DFT results

hexagonal palladium silicide in P-62m, #189, Zr diffusion via vacancies, substitutional on the Pd site, paired with V_Pd
functional: r²SCAN
remark: not checked against measurements; the whole cell distorts, so it may depend on the cell's size
binding energy of the solute–vacancy pair (positive values mean binding): 0.11 eV

OSG (SiCOH) with one methyl group per three Si atoms (modeled as Si₃₀C₁₀O₅₅H₃₀), reaction Si-CH3 + H2S → Si-SH + CH4 of one molecule with one Si-CH3 bond, one representative site, d(Si–C) = 1.83 Å, attacked Si bound to 3 O + 1 C, leaving C to 3 H + 1 Si, ∠Si–C–X = 110°, 111°, 112°
functional: r2SCAN+rVV10
remark: the glass is a bond-switching model
ZPE correction to the energy of the unreacted molecule next to the bond (relative to the free gas and bare glass): 0.04 eV
zero-point correction to E_TS, with the free gas and the empty glass as reference: 0.02 eV
ZPE of products minus ZPE of reactants (free gas and empty glass as reactants, by-product removed to the gas phase): 0.07 eV

amorphous In-Ga-Zn-O (In:Ga:Zn = 1:4:1), O atom (bonded to 1 In, 2 Ga and 1 Zn at 1.88 to 2.35 Å), pristine, quenched model 6
functional: r2SCAN with semicore states
remark: such values missed their lab check; a learned potential made the glass
¹⁷O QCC (C_Q): 2.19 MHz

reaction Mo((CH₃)₃CN)2(N(CH₃)₂)2* → Mo((CH₃)₃CN)2(CH₃NCH₂)(N(CH₃)₂)* + H* on Mo(110) precovered with 4.6 CN per nm², slab cell with a surface area of 1.75 nm²
functional: optB88-vdW//rev-vdW-DF2
remark: the same calculation in rev-vdW-DF2 missed its lab check on clean surfaces' barriers; the surface itself rearranges; the layer rearranges into a higher form than its reference, and a lower one may exist
barrier height from the adsorbed reactant to the transition state: 0.64 eV
E_TS relative to the gas-phase reactant: -1.79 eV